Simulation summary

At the HSE06+D3(BJ) level, PbZnBr₂I₂ (C2/m) shows a volume of 32.1 A^3/atom. According to PBEsol, LaScMo₁₀ (I4/mmm) has a volume of 16.6 A^3/atom. According to PBEsol, Sc₃NbO (Pm3̄m) has a volume of 16.7 A^3/atom. At the r2SCAN level, NaGeP (R3m) shows a volume of 21.5 A^3/atom. According to PBEsol, CaYZn (I4mm) has a volume of 27.0 A^3/atom. At the MACE-MPA-0 (machine-learned potential) level, Al₂BPAs₂ (P3m1) ((0001)-plane biaxial strain: -0.5%) shows a volume of 19.4 A^3/atom. At the HISS level, Au₄SnSiS₆ (Cm) (remark: doubtful: it relaxed to a cell whose proportions differ from the given one's by over 8%) shows a volume of 27.7 A^3/atom. According to MACE-MPA-0 (machine-learned potential), Cs₂TaBiO₆ (Fm3̄m) has a volume of 16.1 A^3/atom.